Simulation summary

V6IrSb in Pm-3; r2SCAN meta-GGA; B0: 213 GPa
NiFe4Ti3O12 in P1; r2SCAN+U; heat of formation: -2.33 eV/atom